1. rhombohedral Al4C2Ge in R3m: PET-MAD-S 1.6 (machine-learned potential) heat of formation 0.08 eV atom⁻¹
2. AsNbS4, sheet: PBE (remark: doubtful) valence band maximum below the vacuum level 6.01 eV
3. monoclinic Bi3Sb in Cm, +2.25% strain along the [100] axis, no transverse cell relaxation: WC (remark: doubtful) near-Fermi-level density of states (DOS, window half-width ≈ 0.2 eV) 0.102 states/eV per atom
4. monoclinic GeSiTi in C2/c, (001) in-plane biaxial strain of +1.6%, no out-of-plane cell relaxation: WC near-Fermi-level density of states (DOS, window half-width ≈ 0.2 eV) 0.361 states/eV per atom
5. orthorhombic GaSb3SeTe5 in Imm2, uniaxial strain ∥ [010]: +2%: CHGNet 0.3.0 (machine-learned potential) average volume per atom 31.0 Å^3/atom
6. GeSi7 in R3m, +1.5% uniaxial strain along [0001]: PBEsol hole effective mass (harmonic mean over directions) 0.198 mₑ, elastic strain energy 2.422 meV/atom, uniaxial tensile stress (negative in compression) 2.564 GPa
7. Zr2SnPtS8 in C2/m, +2.4% biaxial strain in the (100) plane, other dimensions held: PBE (remark: doubtful) conduction-band effective mass 0.47 mₑ
8. Sr3ZrTi2O9 in P4/mmm: LDA (remark: doubtful: it includes the strain energy of another functional's geometry) heat of formation -3.56 eV atom⁻¹